Relaxed structures from a DFT study of Te on Sb's site at the Sb core of the 30° Shockley partial in AlSb (F-43m)

They can include metastable forms and reference structures, such as a clean host or a free molecule. Learned potentials proposed many of the starting structures, and made any amorphous part.

The defect in the dipole's cell (Al288Sb287Te, net moment 1 μB), relaxed in r2SCAN:
576
Lattice="23.3494 -21.4254 1.0394 22.1577 21.4254 -0.9375 0 0 17.4789" pbc="T T T"
Sb 13.613 10.248 -0.402
Al 16.154 11.131 -0.264
Al 31.3 11.147 -0.327
Sb 18.729 6.68 -0.214
Sb 26.313 6.673 -0.179
Al 21.258 7.562 -0.177
Al 28.828 7.56 -0.237
Sb 21.231 10.238 -0.19
Sb 28.795 10.236 -0.24
Al 23.756 11.125 -0.184
Sb 16.184 13.812 -0.234
Al 18.723 14.698 -0.155
Al 26.278 14.698 -0.176
Al 18.794 4.006 -0.142
Al 26.387 3.999 -0.119
Sb 23.76 13.802 -0.144
Sb 18.791 17.374 -0.062
Sb 26.315 17.373 -0.091
Al 16.534 0.443 0.042
Al 24.005 0.436 0.037
Al 21.329 18.283 -0.033
Sb 14.046 -0.454 0.095
Al 14.194 -3.111 0.277
Al 29.271 -3.118 0.252
Sb 31.913 -7.562 0.42
Sb 34.465 -3.91 0.415
Al 11.674 -6.883 0.503
Al 34.445 -6.614 0.523
Te 11.671 -4.177 0.512
Sb 9.124 -7.611 0.647
Al 6.657 -3.116 0.787
Al 37.025 -3.066 0.911
Sb 6.753 -0.436 0.972
Al 4.286 0.475 1.047
Sb 44.892 -0.462 1.171
Al 42.395 0.447 1.235
Sb 4.612 3.138 1.323
Sb 37.192 -0.406 1.368
Al 7.184 3.997 1.399
Sb 7.242 6.681 1.496
Al 37.578 4.078 1.617
Sb 37.621 6.741 1.656
Al 9.792 7.543 1.696
Sb 12.431 3.061 1.825
Sb 35.071 3.259 1.809
Al 32.586 7.619 1.804
Sb 32.567 10.282 1.833
Al 12.344 11.171 1.759
Al 14.957 3.996 1.949
Sb 14.909 6.676 1.865
Sb 30.094 6.68 1.939
Sb 17.43 10.244 1.934
Al 30.159 4.002 2.003
Sb 22.526 6.671 2.016
Al 17.445 7.565 1.957
Al 25.047 7.556 2.007
Sb 25.013 10.229 1.997
Al 19.963 11.129 1.992
Al 27.53 11.114 1.955
Sb 19.979 13.806 2.032
Sb 27.518 13.785 1.993
Sb 10.375 -0.643 2.149
Sb 32.741 -0.454 2.118
Sb 20.075 3.114 2.064
Sb 27.654 3.108 2.068
Al 22.598 3.998 2.079
Al 22.507 14.7 2.051
Sb 22.563 17.376 2.144
Al 25.086 18.288 2.12
Sb 25.304 -0.459 2.216
Al 20.235 0.446 2.234
Al 27.815 0.435 2.179
Sb 17.725 -0.447 2.279
Al 12.761 0.426 2.268
Sb 20.4 -18.298 2.397
Al 22.92 -17.392 2.36
Sb 22.993 -14.716 2.442
Al 22.994 -6.688 2.446
Sb 22.929 -4.015 2.37
Al 17.869 -3.116 2.389
Al 25.452 -3.129 2.378
Al 17.974 -13.807 2.505
Al 25.521 -13.824 2.452
Sb 17.98 -11.136 2.532
Sb 25.548 -11.147 2.481
Al 28.081 -10.262 2.529
Al 20.497 -10.249 2.482
Sb 20.474 -7.576 2.462
Sb 28.074 -7.584 2.498
Al 15.43 -6.706 2.54
Sb 15.356 -4.03 2.489
Sb 30.565 -4.012 2.478
Al 33.091 -3.077 2.531
Al 30.607 -6.689 2.579
Al 35.054 0.719 2.618
Sb 33.167 -11.184 2.687
Al 12.932 -10.284 2.665
Sb 12.924 -7.609 2.71
Sb 35.716 -7.557 2.739
Al 10.341 -3.179 2.762
Al 7.868 -6.756 2.864
Sb 7.867 -4.097 2.925
Al 38.266 -6.701 2.98
Sb 38.325 -4.022 3.071
Al 8.164 0.436 3.13
Al 40.887 -3.144 3.171
Sb 3.083 -0.456 3.236
Al 0.589 0.457 3.3
Sb 41.148 -0.474 3.401
Al 38.651 0.398 3.504
Sb 8.489 3.082 3.584
Sb 38.802 3.1 3.751
Al 11.066 3.906 3.938
Sb 11.073 6.612 3.913
Al 36.365 7.614 3.857
Al 33.868 4.179 4.005
Sb 33.828 6.819 3.996
Al 13.607 7.551 4.025
Sb 13.612 10.247 3.969
Al 31.306 11.131 4.043
Al 28.832 7.564 4.129
Sb 28.795 10.236 4.129
Al 16.151 11.136 4.108
Sb 16.174 13.82 4.14
Sb 16.257 3.11 4.173
Sb 31.426 3.107 4.175
Al 18.79 4.001 4.231
Al 26.386 3.996 4.247
Sb 18.724 6.675 4.157
Sb 26.318 6.67 4.188
Al 21.255 7.56 4.194
Sb 21.23 10.235 4.178
Al 23.755 11.125 4.186
Sb 23.764 13.802 4.225
Al 18.714 14.7 4.22
Al 26.283 14.697 4.196
Al 31.522 0.41 4.328
Sb 23.875 3.107 4.272
Sb 18.773 17.376 4.321
Sb 26.331 17.375 4.28
Al 21.309 18.283 4.342
Sb 21.535 -0.453 4.408
Sb 29.022 -0.461 4.408
Al 16.423 0.447 4.445
Al 24.04 0.437 4.391
Sb 24.164 -18.29 4.54
Al 21.655 -3.124 4.542
Sb 13.902 -0.463 4.548
Al 19.145 -17.401 4.598
Al 26.702 -17.387 4.553
Sb 26.782 -14.71 4.641
Al 21.733 -13.824 4.634
Sb 24.261 -7.581 4.64
Al 19.211 -6.689 4.646
Sb 19.141 -4.018 4.572
Sb 26.731 -4.024 4.585
Al 29.257 -3.124 4.628
Sb 19.214 -14.721 4.673
Al 29.323 -13.829 4.709
Sb 21.752 -11.146 4.664
Sb 29.361 -11.145 4.728
Al 16.721 -10.255 4.725
Al 24.277 -10.257 4.662
Sb 16.698 -7.584 4.713
Al 26.79 -6.698 4.668
Al 14.102 -3.126 4.679
Sb 14.212 -11.152 4.821
Al 31.901 -10.255 4.846
Sb 31.917 -7.559 4.788
Sb 34.483 -3.908 4.78
Al 11.629 -6.724 4.898
Al 34.451 -6.614 4.888
Sb 11.616 -4.042 4.916
Sb 9.13 -7.627 5.023
Al 6.691 -3.148 5.164
Al 35.113 0.718 5.233
Al 37.066 -3.099 5.259
Sb 6.902 -0.469 5.312
Al 4.397 0.46 5.406
Sb 44.82 -0.46 5.564
Al 42.321 0.449 5.64
Sb 37.426 -0.473 5.716
Sb 4.629 3.132 5.688
Al 7.189 4.007 5.755
Sb 7.245 6.688 5.859
Al 37.604 4.081 5.953
Sb 37.628 6.744 6.02
Sb 35.115 3.235 6.133
Al 9.794 7.548 6.061
Al 12.344 11.174 6.128
Sb 12.396 3.045 6.209
Sb 14.898 6.662 6.238
Al 32.579 7.624 6.209
Sb 32.566 10.282 6.218
Al 14.943 3.977 6.324
Al 30.148 4.005 6.341
Sb 30.088 6.681 6.308
Al 17.437 7.557 6.327
Sb 17.426 10.236 6.301
Al 27.529 11.108 6.326
Sb 20.085 3.115 6.431
Sb 27.645 3.106 6.438
Al 22.605 3.999 6.447
Sb 22.53 6.672 6.383
Al 25.05 7.554 6.373
Sb 25.012 10.227 6.366
Al 19.961 11.123 6.36
Sb 19.98 13.8 6.398
Sb 27.514 13.778 6.367
Al 22.507 14.697 6.417
Sb 32.959 -0.393 6.471
Sb 22.563 17.373 6.506
Al 25.084 18.288 6.482
Sb 17.776 -0.456 6.59
Sb 25.274 -0.464 6.604
Al 20.272 0.448 6.573
Al 27.773 0.433 6.579
Al 22.907 -17.39 6.734
Sb 22.923 -4.018 6.742
Al 25.445 -3.133 6.749
Sb 20.383 -18.296 6.771
Sb 22.986 -14.713 6.813
Al 25.515 -13.816 6.824
Sb 20.47 -7.576 6.835
Al 22.991 -6.69 6.818
Sb 15.388 -4.041 6.834
Sb 30.589 -3.989 6.842
Al 17.886 -3.125 6.754
Al 12.657 0.423 6.775
Al 17.979 -13.804 6.871
Sb 17.98 -11.133 6.903
Sb 25.548 -11.139 6.851
Al 28.083 -10.254 6.901
Al 20.496 -10.249 6.853
Sb 28.083 -7.573 6.868
Al 15.431 -6.713 6.902
Al 30.618 -6.673 6.946
Al 33.122 -3.042 6.888
Al 12.938 -10.305 7.016
Sb 12.936 -7.648 7.016
Sb 33.167 -11.181 7.055
Sb 35.712 -7.554 7.112
Al 7.865 -6.768 7.23
Al 10.371 -3.277 7.197
Sb 7.864 -4.109 7.324
Al 38.259 -6.696 7.361
Sb 38.305 -4.015 7.468
Al 40.865 -3.133 7.554
Sb 3.095 -0.454 7.557
Al 0.605 0.46 7.632
Al 7.99 0.484 7.588
Sb 10.366 -0.661 7.802
Sb 41.051 -0.455 7.821
Al 38.547 0.476 7.963
Sb 8.459 3.113 7.963
Sb 38.782 3.152 8.136
Al 36.365 7.605 8.228
Al 11.055 3.925 8.319
Al 33.866 4.053 8.348
Sb 11.065 6.625 8.285
Sb 13.612 10.249 8.337
Sb 33.853 6.725 8.355
Al 13.604 7.554 8.395
Al 31.293 11.136 8.412
Sb 16.279 3.114 8.537
Sb 31.39 3.132 8.534
Sb 18.731 6.684 8.525
Al 28.825 7.552 8.502
Sb 21.23 10.238 8.549
Sb 28.79 10.224 8.499
Al 16.154 11.131 8.476
Sb 16.182 13.812 8.505
Al 31.606 0.469 8.615
Sb 23.874 3.106 8.645
Al 18.803 4.012 8.596
Al 26.387 3.996 8.62
Sb 26.311 6.668 8.56
Al 21.261 7.564 8.562
Al 23.755 11.123 8.555
Sb 23.755 13.799 8.596
Al 18.721 14.698 8.585
Al 26.272 14.691 8.564
Sb 29.097 -0.452 8.744
Sb 18.788 17.374 8.679
Sb 26.301 17.365 8.65
Al 21.325 18.282 8.709
Sb 14.117 -0.488 8.843
Sb 21.506 -0.454 8.789
Al 24.013 0.434 8.774
Al 16.574 0.457 8.774
Sb 24.168 -18.288 8.903
Al 26.706 -17.386 8.915
Sb 19.142 -4.018 8.948
Al 21.654 -3.124 8.917
Al 19.143 -17.393 8.977
Sb 19.211 -14.714 9.046
Sb 26.782 -14.709 9.005
Al 21.731 -13.821 9.007
Sb 21.754 -11.143 9.035
Al 24.279 -10.253 9.034
Sb 24.265 -7.577 9.009
Al 19.203 -6.691 9.02
Al 26.795 -6.692 9.037
Sb 26.739 -4.016 8.952
Al 14.143 -3.167 9.027
Al 29.269 -3.119 8.99
Al 29.325 -13.834 9.077
Sb 29.36 -11.148 9.097
Al 16.712 -10.26 9.097
Sb 16.689 -7.588 9.085
Sb 14.199 -11.153 9.196
Al 31.899 -10.255 9.215
Sb 31.912 -7.56 9.159
Al 11.684 -6.868 9.239
Sb 11.714 -4.239 9.248
Sb 34.464 -3.909 9.155
Al 34.445 -6.613 9.262
Sb 9.137 -7.634 9.387
Al 6.645 -3.146 9.525
Al 37.025 -3.065 9.65
Sb 6.697 -0.457 9.706
Al 4.245 0.486 9.797
Sb 44.877 -0.462 9.915
Al 42.384 0.449 9.976
Sb 37.192 -0.405 10.107
Sb 4.607 3.144 10.065
Al 7.178 4.009 10.145
Sb 7.238 6.69 10.238
Al 37.578 4.08 10.359
Sb 37.619 6.743 10.401
Al 9.789 7.55 10.437
Al 32.586 7.614 10.544
Al 12.344 11.173 10.498
Sb 12.442 3.077 10.556
Sb 35.071 3.259 10.55
Sb 14.913 6.683 10.604
Sb 32.569 10.275 10.571
Sb 10.438 -0.668 10.749
Al 14.971 4.006 10.685
Al 30.159 4 10.743
Sb 30.093 6.676 10.678
Al 17.449 7.57 10.696
Al 25.049 7.557 10.746
Sb 17.431 10.247 10.674
Sb 25.014 10.23 10.736
Al 19.965 11.13 10.732
Al 27.531 11.114 10.692
Sb 27.522 13.786 10.73
Sb 20.082 3.116 10.802
Sb 27.653 3.106 10.808
Al 22.603 4 10.817
Sb 22.529 6.673 10.755
Sb 19.979 13.807 10.772
Al 22.506 14.699 10.792
Sb 32.74 -0.453 10.859
Al 27.815 0.434 10.92
Sb 22.562 17.375 10.886
Al 25.085 18.284 10.864
Sb 17.757 -0.451 11.005
Sb 25.304 -0.459 10.958
Al 12.828 0.449 10.959
Al 20.257 0.449 10.969
Sb 20.396 -18.296 11.137
Al 22.915 -17.389 11.102
Sb 22.93 -4.015 11.113
Al 17.888 -3.122 11.131
Al 25.452 -3.13 11.118
Sb 22.99 -14.713 11.182
Al 17.972 -13.807 11.246
Al 25.518 -13.822 11.194
Sb 25.546 -11.145 11.222
Al 20.495 -10.249 11.223
Sb 20.473 -7.576 11.203
Sb 28.073 -7.582 11.239
Al 22.993 -6.688 11.187
Sb 15.39 -4.039 11.217
Sb 30.564 -4.011 11.218
Sb 17.978 -11.135 11.273
Al 28.08 -10.26 11.271
Al 15.428 -6.712 11.278
Al 30.606 -6.688 11.32
Al 33.091 -3.077 11.271
Sb 33.166 -11.178 11.426
Al 12.939 -10.304 11.408
Sb 12.934 -7.645 11.435
Al 10.401 -3.281 11.36
Al 35.054 0.719 11.358
Sb 35.716 -7.555 11.479
Al 7.873 -6.753 11.582
Al 38.265 -6.7 11.72
Sb 7.889 -4.091 11.658
Sb 38.324 -4.021 11.81
Al 8.165 0.449 11.777
Al 40.886 -3.144 11.912
Sb 3.06 -0.459 11.98
Al 0.572 0.46 12.042
Sb 41.145 -0.474 12.144
Al 38.649 0.398 12.247
Sb 8.505 3.08 12.312
Sb 38.8 3.1 12.492
Sb 11.075 6.62 12.649
Al 36.365 7.615 12.606
Al 11.082 3.917 12.676
Al 33.868 4.179 12.746
Sb 33.828 6.819 12.737
Sb 13.613 10.25 12.708
Al 13.611 7.555 12.765
Al 16.153 11.138 12.848
Al 31.307 11.134 12.775
Sb 16.266 3.117 12.91
Sb 31.426 3.107 12.916
Sb 18.729 6.68 12.896
Sb 26.319 6.671 12.928
Al 21.258 7.563 12.933
Al 28.832 7.565 12.868
Sb 21.234 10.239 12.918
Sb 28.796 10.237 12.866
Al 23.759 11.128 12.925
Sb 16.175 13.821 12.88
Al 26.288 14.7 12.93
Sb 23.875 3.108 13.013
Al 18.797 4.006 12.968
Al 26.387 3.997 12.987
Sb 23.768 13.805 12.964
Al 18.715 14.7 12.96
Sb 26.348 17.378 13.018
Sb 29.021 -0.461 13.15
Al 24.04 0.438 13.134
Al 31.521 0.41 13.069
Sb 18.773 17.377 13.061
Al 21.31 18.282 13.084
Sb 13.943 -0.466 13.229
Sb 21.535 -0.452 13.154
Al 16.451 0.454 13.154
Sb 24.161 -18.289 13.28
Al 19.143 -17.4 13.339
Al 26.7 -17.385 13.297
Sb 19.148 -4.018 13.32
Sb 26.731 -4.024 13.327
Al 21.661 -3.123 13.288
Sb 19.213 -14.72 13.414
Sb 26.78 -14.709 13.381
Al 21.731 -13.823 13.376
Sb 21.752 -11.146 13.405
Al 24.276 -10.256 13.404
Sb 24.26 -7.58 13.381
Al 19.213 -6.69 13.39
Al 26.789 -6.697 13.41
Al 14.113 -3.131 13.379
Al 29.257 -3.123 13.369
Al 29.322 -13.828 13.454
Sb 29.36 -11.144 13.469
Al 16.721 -10.256 13.469
Sb 16.7 -7.585 13.453
Sb 31.917 -7.559 13.529
Sb 34.482 -3.908 13.519
Sb 14.211 -11.151 13.574
Al 31.901 -10.254 13.588
Al 11.634 -6.725 13.594
Al 34.451 -6.613 13.629
Sb 11.624 -4.045 13.604
Sb 9.133 -7.623 13.748
Al 6.713 -3.143 13.888
Al 37.065 -3.1 13.999
Sb 6.936 -0.463 13.999
Al 35.113 0.718 13.974
Al 4.418 0.457 14.117
Sb 44.818 -0.461 14.31
Al 42.32 0.449 14.383
Sb 4.636 3.128 14.423
Sb 37.425 -0.474 14.458
Al 7.2 3.992 14.497
Sb 7.25 6.677 14.595
Al 37.604 4.081 14.696
Sb 37.629 6.743 14.765
Al 9.797 7.543 14.802
Sb 12.414 3.063 14.936
Sb 35.115 3.235 14.874
Al 32.58 7.629 14.949
Al 12.344 11.173 14.868
Sb 14.905 6.67 14.977
Sb 30.088 6.685 15.048
Sb 17.43 10.241 15.041
Sb 32.565 10.291 14.956
Al 14.952 3.988 15.062
Al 30.149 4.008 15.081
Sb 22.53 6.673 15.124
Al 17.443 7.563 15.066
Al 25.051 7.557 15.113
Sb 25.015 10.23 15.105
Al 19.964 11.126 15.1
Al 27.532 11.113 15.063
Sb 19.984 13.803 15.137
Sb 27.519 13.785 15.105
Sb 32.959 -0.393 15.212
Sb 20.082 3.116 15.172
Sb 27.645 3.108 15.178
Al 22.604 4 15.188
Al 22.512 14.7 15.156
Sb 22.573 17.375 15.244
Al 25.096 18.291 15.218
Sb 25.272 -0.462 15.348
Sb 17.756 -0.45 15.333
Al 20.259 0.448 15.315
Al 27.772 0.435 15.32
Al 12.661 0.427 15.4
Sb 20.383 -18.297 15.511
Al 22.907 -17.39 15.475
Sb 22.925 -4.016 15.488
Al 17.882 -3.118 15.493
Al 25.446 -3.131 15.492
Sb 22.987 -14.714 15.553
Al 17.979 -13.804 15.613
Al 25.515 -13.817 15.566
Sb 17.981 -11.133 15.645
Sb 25.549 -11.139 15.591
Al 28.084 -10.254 15.643
Al 20.498 -10.248 15.595
Sb 20.471 -7.575 15.578
Sb 28.083 -7.573 15.608
Al 15.437 -6.712 15.642
Al 22.992 -6.689 15.56
Sb 15.373 -4.039 15.559
Sb 30.59 -3.99 15.582
Al 33.122 -3.043 15.628
Sb 12.926 -7.611 15.748
Al 30.619 -6.673 15.687
Sb 33.169 -11.184 15.795
Al 12.932 -10.285 15.762
Al 10.351 -3.194 15.808
Sb 35.712 -7.555 15.852
Al 7.869 -6.758 15.95
Al 38.259 -6.697 16.101
Sb 7.881 -4.099 16.068
Sb 38.306 -4.015 16.208
Al 40.865 -3.134 16.294
Sb 10.433 -0.635 16.333
Sb 3.124 -0.452 16.283
Al 8.05 0.455 16.289
Al 0.626 0.458 16.366
Sb 41.053 -0.457 16.564
Al 38.548 0.474 16.705
Sb 8.473 3.093 16.699
Sb 38.784 3.149 16.876
Sb 11.069 6.615 17.024
Al 36.363 7.612 16.968
Al 11.062 3.91 17.056
Al 33.867 4.056 17.088
Sb 33.853 6.729 17.094
Al 13.605 7.553 17.135
Sb 16.269 3.106 17.28
Sb 31.391 3.134 17.273
Al 31.606 0.471 17.354
Sb 23.873 3.108 17.385
Sb 21.494 -0.451 17.533
Sb 29.099 -0.451 17.483
Sb 24.175 -18.29 17.64
Al 19.144 -17.395 17.717
Al 26.713 -17.391 17.652
Sb 26.786 -14.713 17.742
Al 21.733 -13.822 17.747
Sb 24.267 -7.578 17.749
Sb 19.131 -4.013 17.69
Sb 26.742 -4.016 17.692
Al 21.648 -3.121 17.658
Sb 19.214 -14.716 17.786
Al 29.33 -13.84 17.815
Sb 29.362 -11.153 17.836
Sb 21.756 -11.145 17.775
Al 16.713 -10.258 17.838
Al 24.28 -10.254 17.774
Sb 16.688 -7.584 17.827
Al 19.203 -6.687 17.76
Al 26.796 -6.691 17.777
Sb 14.195 -11.14 17.937
Al 31.901 -10.258 17.955
